Computed values

With r2SCAN+rVV10, we obtain for LaRbSe₄ (P4/nbm, #125) an average energy of the polar LO modes of 19 meV and a total (electronic + ionic) dielectric constant used for polaron modeling of 9.5.